Simulation summary

With r2SCAN+rVV10, we obtain for the hydroxylated (0001) surface of α-Al₂O₃, carrying 15.3 bridging OH per nm², with 0.7 HF per nm² adsorbed (in-plane supercell area: 1.37 nm2) (remark: a rebuilt layer, which a real surface needn't reach) a mean net atomic charge (Bader) before modification, surface Al that gains 1 added F neighbours of 2.60 e, a final-state mean Bader charge of surface aluminum bonded to 1 added F of 2.60 e, an avg. Al-O back bond length, surface before modification, intact bonds, surface Al with 1 added F of 1.895 Å and a d_bb(Al–O), mean over intact back bonds, after modification, surface Al bonded to 1 added F of 1.885 Å.